Calculated properties

SnTiScN (No. 186) / DFT (r2SCAN) / mean atomic volume 15.5 A^3/atom
In5As3Sb2 (C2/m) / DFT-PBEsol / mean atomic volume 24.5 A^3/atom
ordered MgGeP<sub>0.5</sub>Sb<sub>0.5</sub>As (No. 5) / DFT (r2SCAN) / mean atomic volume 25.5 A^3/atom
Sr2SnSb2 (Cmc21) / DFT (r2SCAN) / mean atomic volume 34.9 A^3/atom
Mo<sub>3</sub>VHf<sub>2</sub>Si<sub>3</sub> (No. 38) / DFT (r2SCAN) / mean atomic volume 15.6 A^3/atom
ordered Al<sub>2</sub>Te<sub>0.5</sub>S<sub>2.5</sub> (No. 44) / PET-OMat-S (machine-learned potential) / mean atomic volume 25.4 A^3/atom
Ca2Al2O5 (Ima2) / rigid-ion Morse (force field) / mean atomic volume 11.2 A^3/atom
PtPd<sub>3</sub>CoFe<sub>5</sub> (No. 25) / DFT-PBEsol / mean atomic volume 12.8 A^3/atom
Cu<sub>3</sub>NiRuCo<sub>2</sub> (No. 38) / DFT-PBEsol / mean atomic volume 11.2 A^3/atom
Ti4Mo (P21/m) / EAM (force field) (remark: doubtful: it relaxed to a cell whose proportions differ from the given one's by over 8%) / mean atomic volume 17.3 A^3/atom
Ti3VMn4 (P4/mmm) / DFT (r2SCAN) / mean atomic volume 12.6 A^3/atom
silicon monosulfide (No. 36) / HSE06+D3(BJ) / mean atomic volume 21.3 A^3/atom
HgCdGeTe<sub>4</sub> (No. 5) / PET-MAD-S 1.6 (machine-learned potential) / mean atomic volume 35.3 A^3/atom
In<sub>2</sub>AuPdZr<sub>2</sub>Mg<sub>2</sub> (No. 115) / SOGGA / mean atomic volume 19.2 A^3/atom
NiCu<sub>5</sub>Pt<sub>2</sub>Fe<sub>2</sub> (No. 6) / MACE-MPA-0 (machine-learned potential) / mean atomic volume 13.0 A^3/atom
Ni3Cu5In4 (P-3m1) / DFT-PBEsol / mean atomic volume 14.0 A^3/atom